{"formula": "Al2Ti", "sg": "Cmmm, no. 65", "case": "Ti_Al defect, mmm site (multiplicity 2), lowest such form found, a shorter than b", "xc": "r²SCAN + dilute-defect thermodynamics", "remark": "not checked against measurements; uses lower magnetic states in which it wasn't relaxed", "effective defect formation energy E_f,eff from the local Arrhenius slope of concentration at 300 °C, stoichiometric compound [eV]": 1.16, "Arrhenius formation energy at 300 °C in Al-rich material (0.2 at.% excess Al) [eV]": 2.33, "Arrhenius formation energy at 300 °C in Ti-rich material (0.2 at.% excess Ti) [eV]": 0.00}
{"formula": "C16 Al2Cu", "case": "Sc_Al defect", "xc": "DFT-PBEsol", "remark": "not checked against measurements", "algebraically smallest eigenvalue of Pij, the elastic dipole tensor (positive if the crystal expands) [eV]": 0.1, "median of the three elastic dipole tensor eigenvalues (positive when the crystal tends to expand) [eV]": 4.3, "highest principal component of the elastic dipole tensor, P_max (positive for expansion of the host) [eV]": 6.7}